crystal  symmetry  case  functional  remark  directionally averaged hole effective mass (harmonic mean) [m_0]
BiSeI  Pnma, orthorhombic  fixed BiSI cell  PBE+D3(BJ)  doubtful  0.493
MgTiO3  R-3, rhombohedral  fixed MgSnO3 cell  GLLB-SC  doubtful  2.418